DFT results

formula  symmetry  functional  result  measured
trigonal Ga3Si4S3  P-3m1, No. 164  r2SCAN+rVV10  ρ 3.27 g/cm3; formation energy with respect to competing phases 29 meV per atom; cohesive energy of the solid 4.19 eV per atom  -
tetragonal SrPb2Cd2S3F4  P-4m2, No. 115  r2SCAN meta-GGA  ρ 6.10 g/cm3; cohesive energy of the solid 3.87 eV per atom  -
hexagonal AuReN2  P63/mmc, No. 194  DFT (PBEsol)  ρ 14.78 g/cm3; formation energy with respect to competing phases -22 meV per atom; Fermi-level density of states 0.18 per eV per atom  -
La16Ni7VO24F16  P1  r2SCAN+U  ρ 6.47 g/cm3; formation energy with respect to competing phases 129 meV per atom  -
orthorhombic IrN3F3  P212121, No. 19  r2SCAN+rVV10  ρ 4.83 g/cm3; formation energy with respect to competing phases -17 meV per atom; cohesive energy of the solid 4.44 eV per atom  -
monoclinic sodium cuprate(III)  C2/m, No. 12  DFT (PBEsol)  ρ 4.26 g/cm3; formation energy with respect to competing phases -70 meV per atom  -
tetragonal vanadia  I4/m, No. 87  r2SCAN+D4  ρ 3.11 g/cm3; formation energy with respect to competing phases 52 meV per atom  V2O5 (Pmmn): density = 3.35 g/cm³ (298 K)
rhombohedral CsYSe2  R-3m, No. 166  r2SCAN+rVV10  ρ 4.93 g/cm3; formation energy with respect to competing phases -88 meV per atom; cohesive energy of the solid 4.68 eV per atom  -
orthorhombic PdPtCdPb  Cmcm, No. 63  r2SCAN meta-GGA  ρ 13.45 g/cm3; cohesive energy of the solid 3.75 eV per atom; Fermi-level density of states 0.32 per eV per atom  -
orthorhombic Li2ZnF4  Cmmm, No. 65  r2SCAN meta-GGA  ρ 3.56 g/cm3; formation energy with respect to competing phases 68 meV per atom; cohesive energy of the solid 4.02 eV per atom  -
Li3AgZn2In2Al2S10  P1  r2SCAN+rVV10  ρ 3.44 g/cm3; formation energy with respect to competing phases 35 meV per atom; cohesive energy of the solid 3.83 eV per atom  -
tetragonal Fe2Pt4Si  P4/mmm, No. 123  r2SCAN meta-GGA  ρ 14.92 g/cm3; formation energy with respect to competing phases 27 meV per atom; cohesive energy of the solid 5.74 eV per atom; Fermi-level density of states 0.41 per eV per atom  -
tetragonal Ac5Ni2Pd2In  P4/mbm, No. 127  r2SCAN meta-GGA  ρ 9.44 g/cm3; cohesive energy of the solid 4.24 eV per atom; Fermi-level density of states 0.56 per eV per atom  -
tetragonal SrSnAs  P4/nmm, No. 129  DFT (PBEsol)  ρ 5.33 g/cm3; formation energy with respect to competing phases -2 meV per atom; Fermi-level density of states 0.30 per eV per atom  -
monoclinic Ba4CuNiTi2O12  Cm, No. 8  r2SCAN meta-GGA  ρ 6.12 g/cm3; formation energy with respect to competing phases 46 meV per atom; cohesive energy of the solid 5.56 eV per atom  -
orthorhombic La3NTe3  Pnma, No. 62  r2SCAN+rVV10  ρ 6.30 g/cm3; formation energy with respect to competing phases 3 meV per atom; cohesive energy of the solid 5.48 eV per atom  -
Pd6Si2As  P-62m  r2SCAN meta-GGA  ρ 9.70 g/cm3; formation energy with respect to competing phases 44 meV per atom; cohesive energy of the solid 4.65 eV per atom; Fermi-level density of states 0.17 per eV per atom  -
monoclinic Cd2AlSbO6  P21/c, No. 14  r2SCAN meta-GGA  ρ 7.17 g/cm3; formation energy with respect to competing phases 23 meV per atom; cohesive energy of the solid 4.44 eV per atom  -
trigonal Ni2Ir11CdSn12Bi2  P-3m1, No. 164  r2SCAN meta-GGA  ρ 12.40 g/cm3; formation energy with respect to competing phases 47 meV per atom; cohesive energy of the solid 4.91 eV per atom; Fermi-level density of states 0.41 per eV per atom  -
monoclinic La2AlRuO6  P21/c, No. 14  r2SCAN meta-GGA  ρ 7.08 g/cm3; formation energy with respect to competing phases 51 meV per atom; cohesive energy of the solid 6.46 eV per atom  -
Ba4MgZnTe2O12  R-3m  r2SCAN+rVV10  ρ 6.76 g/cm3; formation energy with respect to competing phases 0 meV per atom; cohesive energy of the solid 5.03 eV per atom  -
Pt5Bi2Sb4  P-3m1  r2SCAN+D4  ρ 12.70 g/cm3; formation energy with respect to competing phases 16 meV per atom; Fermi-level density of states 0.43 per eV per atom  -
monoclinic NiTi(PO4)2  P21/m, No. 11  r2SCAN+U  ρ 3.59 g/cm3; formation energy with respect to competing phases 32 meV per atom  -
orthorhombic KMnS2  Pnma, No. 62  r2SCAN meta-GGA  ρ 2.84 g/cm3; formation energy with respect to competing phases -22 meV per atom; cohesive energy of the solid 3.70 eV per atom  -